Task: estimate the r2SCAN meta-GGA result for ZnAu₂LaGe in I4̄m2.
Answer: interband contribution to ε_2 at 0.5 eV 35, interband contribution to ε_2 at 0.75 eV 35, interband contribution to ε_2 at 1 eV 32, interband contribution to ε_2 at 1.25 eV 34, interband contribution to ε_2 at 1.5 eV 28 and interband contribution to ε_2 at 2 eV 21